The etch step (*Si)GeH(OH)2 + H(g) → *Si• + GeH2(OH)2(g) (H• breaking the last Ge-Si back bond, from the Ge side) on H-terminated Si(111) (one H per surface Si atom) (1.15 nm² cell) was studied in RPBE//r2SCAN+rVV10 (remark: not checked against measurements), where its reaction energy (from the separated reactants to the separated products) equals -1.22 eV, its reaction energy (from the separated reactants to the adsorbed products, before desorption) equals -1.14 eV and its desorption energy of the gaseous product equals -0.08 eV. A Sn atom (in C2H7O3Sn; bonded to 3 O, and to 2 O of the surface) of the adsorbed product of the step O-Sn(OMe)3* + H2O → O-Sn(OH)(OMe)2* + MeOH (earlier: Sn(OMe)4 monomer binds at O-H and loses OMe as MeOH) on a-InGaZnO₄ with OH coverage of 6.9 nm⁻² (coverage 0.86 per nm²) was studied in r2SCAN on r2SCAN+rVV10 geometries (remark: one small patch, and a learned potential made the glass; the surface is metastable, as it has a lower form; the product may have lower forms), where its Bader charge of Sn (ground state) equals 2.44 e, its Bader charge of Sn (with the core hole, counting its charge) equals 2.73 e and its adsorbate's gain of Bader electrons with the core hole (which overstates the charge transfer) equals 0.38. B at the coincidence interface of Cu(111) with Ta-terminated rock-salt TaN(111) (one solute atom per 0.72 nm², matched at 13:9 surface cells, rotated by 13.9°, TaN strained by -2.3% and -2.3%) was studied in RPBE (remark: the same calculation in r2SCAN missed its lab check; an idealized interface, with no sites tried inside the TaN; the partner has distorted; the conductor would break within itself first), where its Rice-Wang change in the work of separation per solute atom (negative if embrittling) (solute on the TaN fracture surface) equals -0.25 eV. a MoI₄ adsorbate on Si-terminated Mo₃Si(110) bearing 7.4 Cl atoms nm⁻² (1.35 nm² cell) was studied in RPBE//rev-vdW-DF2 (remark: the same calculation in rev-vdW-DF2 missed its lab check on clean surfaces; the layer rearranges into a higher form than its reference, and a lower one may exist; it may split as it lands; it binds differently on the clean surface), where its change in adsorption energy from the clean surface (positive if weaker) equals 2.65 eV. Within r2SCAN+rVV10, the band of the rock of CH3 bonded to Si (mixed with the Si-C stretch of CH3 bonded to Si; antisymmetric Si-C stretch of CH3 bonded to Si; the 4th highest in wavenumber of 4 such; 2 modes per cell) at the reacting site after the step SiMe3Cl → SiMe3* + Cl* on clean α-Al₂O₃(0001) surface (1.4 nm² cell) (remark: not checked against measurements; other bonds also changed, which the equation doesn't show; the product may have lower forms) is found to have an infrared intensity (per cell, field normal to the surface) of 1.1 km/mol. A Ga atom (bonded to 4 O; 2.61 Å from the defect) at interstitial H (charge -1; as a hydroxyl; nearest metals Ga at 2.3 Å, Zn at 2.4 Å, Ga at 2.6 Å, Ga at 2.7 Å and Zn at 2.8 Å) in amorphous Ga-Zn oxide (Ga:Zn = 1:2) was studied in LAK on r2SCAN geometries (remark: such values missed their lab check; a learned potential made the glass; it may ionize in a larger cell; metals trap two of the electrons, and in HSE06 such forms are almost never as stable as charge +1), where its quadrupole coupling C_Q of ⁷¹Ga equals 22.8 MHz. Within HSE06 on r2SCAN geometries, an O atom (neighbours Ga at 1.82 Å (which has 4 O), Ga at 1.91 Å (4 O), Zn at 1.99 Å (4 O); 3.55 Å from the defect) at interstitial H (charge -1; as H on metal; nearest metals Ga at 1.7 Å, In at 1.9 Å, Zn at 2.8 Å, Zn at 2.9 Å and Zn at 3.2 Å) in amorphous indium gallium zinc oxide with an atomic ratio of In:Ga:Zn = 1:1:2 (remark: such values missed their lab check; a learned potential made the glass; usually not the lowest form at this charge) is found to have a quadrupole coupling C_Q of ¹⁷O of 4.83 MHz and a field-gradient asymmetry η of 0.56. Within transition-state theory on r2SCAN+rVV10 with PBEsol's prefactor, a single W adatom on Mo(100) (remark: this method missed its lab check on barriers; the slab's magnetism may be an artefact; the prefactor is assumed, and may be tenfold off) is found to have a rate per path of exchange with a surface atom (25 °C) of 1e-13 s⁻¹, a rate per path of exchange with a surface atom (100 °C) of 1.3e-08 s⁻¹, a rate per path of exchange with a surface atom (250 °C) of 0.0087 s⁻¹ and a rate per path of exchange with a surface atom (400 °C) of 15 s⁻¹. Within LDA on r2SCAN+rVV10 geometries, a zero-bias MIM junction of FE Hf₀.₅Zr₀.₅O₂(001) (Pca2_1) with Au(111) on both sides (8 cation planes thick, ordered alloy, fcc Au strained to fit the film, abrupt single-domain model, polarization counted from cubic fluorite) (remark: the same calculation in HSE06 missed its lab check; an electrode reconstructed) is found to have a hole barrier (interface that the polarization points toward) of 1.42 eV. one B atom on free-standing monolayer h-BN with a four-atom hole (one N and its three neighbours) whose 6 rim atoms are replaced by O (where it lands) was studied in r2SCAN+rVV10 (remark: bonds of the sheet break open), where its net spin moment equals 1 μB. the reaction Si(CH₃)₂(NH₂)-NHSiH₃ + HF + HCl (aq, Si-N cleavage, SiCN cluster model) (3 further explicit waters, etchant at 1 mol/L, its parts already together, associative path) was studied in PBE0-D3(BJ)/SMD//B3LYP-D4 (remark: this method missed its lab check; the vibrations don't confirm a saddle), where its Gibbs energy of the third transition state relative to the separated reactants (Si-N breaks, 25 °C) equals -52.8 kJ/mol. Within DFT-r2SCAN, an added oxygen atom in amorphous Ti₆₀Ni₄₀ (mean over cells, without zero-point energy) (remark: not checked against measurements; for H in metallic glasses such barriers are mostly above the measured ones; a learned potential made the glass) is found to have an activation energy of permeation (per atom, from triplet O2 gas) of -3.64 eV and an activation energy of diffusion of 2.24 eV. Within CCSD(T)//ωB97X-D3(BJ), the gas-phase DEA reaction TaCl₄(NH₂) + e⁻ → TaCl₃(NH₂) + Cl⁻ (remark: not checked against measurements) is found to have a thermochemical threshold energy at 0 K of 0.41 eV. Within transition-state theory on rev-vdW-DF2//r2SCAN+rVV10, the etch step *TiBr3 + *Br → TiBr4(g) (the Ti is an adatom, and takes Br from the terrace) on Ti(0001) with 3.4 Br/nm² on the terrace (1.19 nm² cell) (remark: not checked against measurements; its electronic state is in doubt; r2SCAN+rVV10's magnetism here may be an artefact; the products lie above the transition state; the saddle may be that of another motion) is found to have a log10 of the rate constant of crossing the barrier in s⁻¹ (from an intermediate, 25 °C) of 6.4, a log10 of the rate constant of crossing the barrier in s⁻¹ (from an intermediate, 250 °C) of 8.9 and a log10 of the rate constant of crossing the barrier in s⁻¹ (from an intermediate, 600 °C) of 10.3. Within r2SCAN+rVV10, an extra Ni atom on the S side of free-standing Janus monolayer MoSSe in the 2H phase (remark: such values missed their lab check) is found to have a transition level above valence band (+1/0) of 0.11 eV, a transition level below conduction band (+1/0) of 1.55 eV and a transition level relative to the vacuum level (+1/0) of -5.77 eV. Within r2SCAN+rVV10, the reaction Si-Si + HBr → Si-Br + H-Si of one molecule with one Si-Si bond in a-Si:H with 10 at.% H (H₁₂Si₁₀₈ model) (at one 2.43 Å bond picked for a low transition state, with the attacked Si bonded to 4 Si, and the leaving Si to 4 Si at angles of 94°, 104° and 126° to the bond, with the molecule beside it, before it reacts) (remark: a learned potential made the glass) is found to have a Bader charge of the attacked Si of -0.02 e, a Bader charge of the leaving Si of -0.09 e, a Bader charge of the molecule's Br of -0.16 e and a Bader charge of the transferred H of 0.14 e. The vacancy-iron pair (V_Ga–Fe_Ga) in hexagonal GaN (net spin 2 μB at charge 0 and 3 μB at charge -1) was studied in r2SCAN + one-dimensional multiphonon theory with HSE06 coupling (remark: the spin is unsure; may be a broken-symmetry spin state; other routes probably dominate; such values missed their lab check badly, and real capture can be far faster), where its direct multiphonon capture cross-section at 300 K (hole capture at charge -1) equals 2.4e-16 cm². The solute Fe on the (111) surface of Pt (Fm-3m) (unreconstructed, with the B step (close-packed, with a triangular microfacet), on the vicinal (332) surface with terraces 12.8 Å wide, one Fe per 8.3 Å of step, with Fe attached to the step as an adatom) was studied in DFT-PBEsol (remark: converged only to about 0.04 eV), where its change in the work function from the clean surface's equals -0.23 eV. the HF₂⁻ + NH₄⁺ cleavage of SiF₃-H at its Si-H bond in water (3 further explicit waters, etchant at 1 mol/L, its parts already together, an alternative to the lowest path found, associative path) was studied in DLPNO-CCSD(T)/CBS//B3LYP-D4 plus ωB97M-V/SMD solvation (remark: this method missed its lab check; rough, as a constrained structure stands in for a saddle), where its Gibbs energy barrier at 25 °C (largest rise from the reactants or any minimum reached first) equals 37.1 kJ/mol. carbon on the oxygen site with added fluorine near the interface of a-SiO₂ on a-InGaZnO₄ (1.7 Å into the amorphous InGaZnO4 from interface 1) was studied in HISS (remark: one site in one model; one charge is only metastable; the passivant doesn't stay bonded at the defect; includes a wider rearrangement of the stack; an unsure charge correction; the same calculation in HSE06 missed its lab check), where its transition level above valence band of amorphous InGaZnO4 (+5/+4) equals 4.98 eV and its transition level above valence band of amorphous InGaZnO4 (+3/+2) equals 5.20 eV. Within transition-state theory on RPBE with PBEsol's prefactor, a lone In adatom on stepped Pd(111) at the B step (triangular microfacet) (remark: the same calculation in r2SCAN+rVV10 missed its lab check on barriers; the slab's magnetism may be an artefact; the prefactor is assumed, and may be tenfold off) is found to have a rate per path of descending the step by exchange (25 °C) of 3.3e+06 s⁻¹, a rate per path of descending the step by exchange (100 °C) of 4.5e+07 s⁻¹, a rate per path of descending the step by exchange (250 °C) of 8.7e+08 s⁻¹ and a rate per path of descending the step by exchange (400 °C) of 4.5e+09 s⁻¹. CaO:Ba (rock salt, 8 Ba_Ca in 16 f.u.) (one quasi-random cell, stress-free, space group P1, pseudocubic axes a ≤ b ≤ c) was studied in PBEsol on r2SCAN+rVV10 geometries (remark: this method missed its lab check), where its optical permittivity along a equals 4.22, its optical permittivity along b equals 4.24 and its optical permittivity along c equals 4.21. the reaction Ir(EtCp)(chd)* → Ir(EtCp)* + chd* on Ir(211) precovered with 5.5 H per nm² (1.82 nm² cell, chd: 1,3-cyclohexadiene) was studied in harmonic transition-state theory on RPBE//rev-vdW-DF2 (remark: an adsorbate's ring lies on the surface, and has nearly left its metal; DFT didn't follow the whole path; the saddle is mainly another motion than the bond's breaking; may be too fast, as any rise to the separated fragments isn't counted), where its log10 of the forward rate constant in s⁻¹ (200 °C) equals -1.4, its log10 of the forward rate constant in s⁻¹ (300 °C) equals 1.3 and its log10 of the forward rate constant in s⁻¹ (400 °C) equals 3.1. Within PBEsol on r2SCAN geometries, Au_i in amorphous La₂O₃ (mean over cells' lowest sites) (remark: not checked against measurements; a learned potential made the glass; a charge between them is left out, as it didn't stay on the guest) is found to have a transition level above valence band (+3/+1) of 0.43 eV.